Calculated properties

Calculations on the reactant complex of the gas-phase protolysis Rh(CH3O)2Cl + CH3OH → Rh(CH3O)3 + HCl (singlet) with PBE0-D3(BJ)//ωB97X-D3(BJ) (remark: not checked against measurements) yield an enthalpy minus the summed enthalpies of the isolated reactants, all at 298 K of -53.9 kJ/mol. Calculations on the Hᵢ–S_Si center in silicon (Si) (ground-state structure at each charge state q) with DD-r²SCAN yield an Ω_rel for q = +1 with E_F at the valence-band maximum of 5.2 Å^3, a relaxation volume at charge +1, Fermi level at the bottom of the conduction band of 2.5 Å^3, a gradient of formation energy against tensile biaxial strain, (001) plane, charge +1, p-type limit (E_F at VBM) of -41 meV/%, a strain derivative of the defect formation energy for uniaxial stress along [110] (tensile strain positive), charge state +1, E_F at the VBM, minimum over defect orientations of -43 meV/% and a formation energy change per unit tensile strain under [110] uniaxial stress, highest value over orientations, q = +1, E_F at the valence band maximum of 5 meV/%. Calculations on a freestanding GaN thin film with (0001) orientation and 6 cation layers derived from the wurtzite structure (P63mc) (2×2 supercell, 2 F⁻ adsorbed on the positive surface and as many H⁺ on the negative surface per 35 Å² cell) with r²SCAN+rVV10 (remark: not checked against measurements) yield a mean cation Bader charge Q_B in cation layer 1 from the positively polarised surface of 1.67 e, a mean cation Bader charge Q_B in cation layer 2 from the positively polarised surface of 1.61 e, a mean cation Bader charge Q_B in cation layer 3 from the positively polarised surface of 1.63 e, a mean cation Bader charge Q_B in cation layer 4 from the positively polarised surface of 1.63 e, a mean cation Bader charge Q_B in cation layer 5 from the positively polarised surface of 1.63 e and a mean cation Bader charge Q_B in cation layer 6 from the positively polarised surface of 1.64 e. With HSE06, we obtain for the Ca_Ga–Al_Ga center in monoclinic gallium oxide (charge +1, spin 1, on the Ga site with 6 O at a mean 2.00 Å and the Ga site with 6 O at a mean 2.00 Å, about C1 symmetry, nucleus: Ga with 4 O at 1.80 to 1.92 Å, 3.86 Å from the atom with the most spin) (remark: the isotropic part lacks core polarization) a smallest-magnitude principal value of the ⁶⁹Ga hyperfine tensor of -34.7 MHz, a ⁶⁹Ga A-tensor eigenvalue of intermediate magnitude of -36.7 MHz and a principal value of A(⁶⁹Ga) with the greatest magnitude of -38.4 MHz.